First-principles data

[DFT-HSE06] La3BiO6 (space group Ia-3): computed energy band gap = 3.52 eV
[HSEsol] Zn15Mg16NaTe31F (space group Cm, monoclinic): computed energy band gap = 2.38 eV
[DFT-HSE06] ScRbTe2O8 (space group P2/c, monoclinic): computed energy band gap = 3.27 eV
[DFT-HSE06] CuMg2InW4O16 (space group P2/c): computed energy band gap = 2.20 eV
[r²SCAN+rVV10] potassium tin technetium selenide KSn30TcSe32 (space group P1, triclinic): computed energy band gap = 0.70 eV
[PBE0] ordered CaHf0.5Ti0.5O3 (space group P2_1/c, monoclinic): computed energy band gap = 5.42 eV
[DFT-HSE06] SbAs3Te6 (space group P2_1/m, monoclinic): computed energy band gap = 0.67 eV
[DFT-HSE06] Ti2Ta2O9 (space group C2/c): computed energy band gap = 3.94 eV
[DFT-r2SCAN] Sn4Al7Mg4Na15O30 (space group C2, monoclinic): computed energy band gap = 3.89 eV
[DFT-HSE06] calcium bismuth oxide CaBi2O4 (space group C2/c, monoclinic): computed energy band gap = 3.67 eV
[HSEsol] VZnMgBiO6 (space group Ama2, orthorhombic): computed energy band gap = 4.49 eV
[DFT-HSE06] ZnAg2SiO4 (space group Pc, monoclinic): computed energy band gap = 2.24 eV
[DFT-HSE06] zinc beryllium selenide Zn3BeSe4 (space group I-42m, tetragonal): computed energy band gap = 3.04 eV
[HSE06+D3] barium hexafluorophosphate (Ba(PF6)2) (space group P-42_1m, tetragonal): computed energy band gap = 10.35 eV
[r²SCAN+rVV10] La6PtBr10 (space group P-1): computed energy band gap = 0.39 eV
[G0W0 with spin-orbit coupling] hafnium germanate (HfGeO4) (space group I4_1md, tetragonal): computed energy band gap = 4.29 eV